{"formula": "V_S–C_S vacancy–substitution complex, coplanar, in isolated monolayer 2H-MoS2", "xc": "HSE06", "remark": "a lower bound, as the guest's own compounds aren't counted; not checked against measurements", "formation energy when neutral (Mo-rich, with C from graphite) [eV]": 4.04, "formation energy when neutral (S-rich, with C from graphite) [eV]": 6.96}